DFT results

4H-silicon carbide, defect pair of a carbon interstitial and silicon-site scandium, 4H polytype, charge -2, Cs symmetry, local vibrational mode: the 2nd highest of 3, mainly a stretch of Si-C by DFT-r2SCAN -> fraction of the mode's kinetic energy localized on the defect's C atom 0.38, fraction of the mode's kinetic energy on one C atom 1.38 Å from the defect C atom 0.38, fractional contribution to the mode kinetic energy from a Si atom in the neighbourhood of the defect 0.09, squared amplitude of the normalized mass-weighted eigenvector on a Si atom 1.73 Å from the defect C 0.09, angle of the mode eigenvector to the crystallographic c axis at the defect's carbon atom 60 °